| compound | system | functional | remark | core-level C 1s binding-energy shift (relative to C bonded to 2 H and 2 C in gaseous Si(nPr)(OMe)3) [eV] |
|---|---|---|---|---|
| (101) surface of α-cristobalite SiO$_{2}$ with a single-silanol density of 4.9 nm⁻² | C atom (in a molecule with no bond to the surface; bonded to 2 H and 2 C) of intact adsorbed Si(nPr)(OMe)3, 0.61 nm⁻² coverage | HSE06 ΔSCF on r2SCAN+rVV10 geometries | not checked against measurements | 0.64 |